## B4 ZnO, interstitial lithium atom paired with nitrogen on the oxygen site, charge +1, spin 1/2, about Cs symmetry, nucleus: Zn with 3 O at 1.93 to 1.94 Å and 1 N at 2.18 Å, 2.18 Å from the atom with the most spin
PBEsol on HSE06 geometries results
remark: the isotropic part lacks core polarization
a_iso(⁶⁷Zn): -12.8 MHz
⁶⁷Zn dipolar hyperfine coupling T (A∥ = a_iso + 2T): 8.05 MHz